Q: What does r²SCAN give for RuCu4Zn5 in Pmmm, #47?
A: The enthalpy of formation is -0.1 eV/atom.

Q: What does r²SCAN give for NiPd5Te in P4/mmm, #123?
A: The net spin moment is 0.0 μ_B/atom.

Task: estimate the r²SCAN result for La2Cu7Zn2Al in P2/m.
Answer: volume 16 Å^3/atom

Task: estimate the r²SCAN result for SrRu2Zn2B in P4/mmm, #123.
Answer: electronic density of states at the Fermi level N(EF) 0.63 per eV per atom